Formula	System	Functional	Remark	Transition level above valence band of 4H-SiC (+1/0) [eV]	Transition level above valence band of 4H-SiC (0/-1) [eV]
Ti on Si's site with added H near the interface of nitrided SiO2 on the polar faces of 4H-SiC	3.1 Å into the 4H-SiC from interface 1, the Si face, (0001), of 4H-SiC against nitrided SiO2	TASK	one site in one model; a metastable level in HSE06; its depth differs with its charge; not checked against measurements	1.10	0.87